| crystal | case | functional | remark | electric quadrupole interaction constant C_Q(⁶⁷Zn) [MHz] | electric-field-gradient (EFG) asymmetry η |
|---|---|---|---|---|---|
| amorphous InGaZnO4 | Zn atom (bonded to 4 O; 2.54 Å from the defect) at interstitial H (charge +1; as a hydroxyl; nearest metals Ga at 2.5 Å, Zn at 2.5 Å, Zn at 2.5 Å, Zn at 2.6 Å and Ga at 3.0 Å) | r²SCAN | such values missed their lab check; a learned potential made the glass | 26.1 | 0.34 |